* gaseous LaCl3(NH3)⁺, doublet, cation of: amminetrichlorolanthanum: ωB97X-D3(BJ) widest Cl–La–N angle 126 °